Calculated properties

Calculations on PdPtSe2 in Pmmm, #47 (carriers: both) with DFT-HSE06 yield a HSE06 conduction-band effective mass in the light-mass direction of 0.55 m0, an effective mass m* of electrons along the axis of largest mass from the HSE06 hybrid functional of 0.91 m0, an assured HSE06 electron DOS effective mass of 0.71 m0, a Nv*K* (electrons, HSE06) of 1.1, an assured electron complexity factor (HSE06) of 1.1 and a smallest HSE06 direct gap between the first and second conduction bands near the band edge of 1.96 eV.